DFT results

Ga2AsP (space group Pmc2_1), 1/1 superlattice by HSE06 -> average electron effective mass 0.17 mₑ
MgPd3 (space group Pmmn) by GGA-PBEsol -> density of electronic states g(E) within roughly 0.4 eV on either side of the Fermi level 0.803 states/eV per atom
Co2NiCuIn4 (space group Pmm2) by r²SCAN -> density of electronic states g(E) within roughly 0.4 eV on either side of the Fermi level 0.430 states/eV per atom, spin polarization ratio near the Fermi energy -28.11 %, largest local magnetic moment (spin contribution) 1.149 μ_B
Zr2TiSnS2Se6 (space group Cm), 2/2 superlattice by HSE06+D3(BJ) -> calculated bandgap 0.26 eV